r²SCAN molecular dynamics gives the recoil ejection of GeCl from the surface of chlorine-modified germanium (100) (starting surface: clean, p(2×2) asymmetric dimers, amount added: 3.1 atoms/nm²) (single 6.1 eV recoil event, entire GeCl fragment knocked perpendicularly away from the surface, initially held by 3 Ge–Ge bonds with its Ge atom 2.03 Å lower than the highest atom, lateral cell area 1.28 nm², 0 K) a highest force resisting detachment of GeCl from the surface of 3.38 eV/Å, an outward normal displacement Δz of GeCl at the force maximum of 0.940 Å, a polar emission angle of GeCl on clearing the surface of 27 degrees, an E∥ of GeCl as it clears the surface of 0.10 eV, an internal kinetic energy of GeCl at the moment of escape of 0.16 eV and a substrate kinetic energy as GeCl escapes from the surface of 0.65 eV.